DFT (r2SCAN) gives Sr₆Ge₅N₂ in Pmmn a rms displacement along one axis at 0 K (Sr) of 0.043 Å, a rms displacement along one axis at 0 K (Ge) of 0.044 Å and a rms displacement along one axis at 0 K (N) of 0.065 Å.
DFT (r2SCAN) predicts that BaSr₃Sn₂ in Pmc2₁ has a rms displacement along one axis at 0 K (Ba) of 0.045 Å, a rms displacement along one axis at 0 K (Sr) of 0.050 Å and a rms displacement along one axis at 0 K (Sn) of 0.044 Å.
DFT (r2SCAN) gives KNdW2O8 in C2/m a rms displacement along one axis at 0 K (K) of 0.059 Å, a rms displacement along one axis at 0 K (Nd) of 0.032 Å, a rms displacement along one axis at 0 K (W) of 0.028 Å and a rms displacement along one axis at 0 K (O) of 0.057 Å.
DFT (r2SCAN) predicts that B2 HfCo in Pm3̄m has a rms displacement along one axis at 0 K (Hf) of 0.029 Å and a rms displacement along one axis at 0 K (Co) of 0.041 Å.
DFT (r2SCAN) predicts that Mg₈B₅N₁₀I in Imma has a rms displacement along one axis at 0 K (Mg) of 0.054 Å, a rms displacement along one axis at 0 K (B) of 0.060 Å, a rms displacement along one axis at 0 K (N) of 0.058 Å and a rms displacement along one axis at 0 K (I) of 0.049 Å.
DFT (r2SCAN) gives La₂OS₂ in Cmc2₁ a rms displacement along one axis at 0 K (La) of 0.035 Å, a rms displacement along one axis at 0 K (O) of 0.063 Å and a rms displacement along one axis at 0 K (S) of 0.053 Å.
DFT (r2SCAN) predicts that Co₂MnSn in Fm3̄m has a rms displacement along one axis at 0 K (Co) of 0.039 Å, a rms displacement along one axis at 0 K (Mn) of 0.040 Å and a rms displacement along one axis at 0 K (Sn) of 0.032 Å.
DFT (r2SCAN) gives GaRhS3 in Pnma a rms displacement along one axis at 0 K (Ga) of 0.043 Å, a rms displacement along one axis at 0 K (Rh) of 0.033 Å and a rms displacement along one axis at 0 K (S) of 0.048 Å.
DFT (r2SCAN) predicts that Ca₁₁Fe₂N₁₀ in Cm has a rms displacement along one axis at 0 K (Ca) of 0.050 Å, a rms displacement along one axis at 0 K (Fe) of 0.040 Å and a rms displacement along one axis at 0 K (N) of 0.062 Å.
DFT (r2SCAN) predicts that YBiO₄ in P2₁/c has a rms displacement along one axis at 0 K (Y) of 0.036 Å, a rms displacement along one axis at 0 K (Bi) of 0.027 Å and a rms displacement along one axis at 0 K (O) of 0.058 Å.
DFT (r2SCAN) predicts that Pt₂GaCrO₈ in Cmmm has a rms displacement along one axis at 0 K (Pt) of 0.023 Å, a rms displacement along one axis at 0 K (Ga) of 0.036 Å, a rms displacement along one axis at 0 K (Cr) of 0.035 Å and a rms displacement along one axis at 0 K (O) of 0.051 Å.
DFT (r2SCAN) predicts that CsBiF₆ in R3̄ has a rms displacement along one axis at 0 K (Cs) of 0.051 Å, a rms displacement along one axis at 0 K (Bi) of 0.040 Å and a rms displacement along one axis at 0 K (F) of 0.080 Å.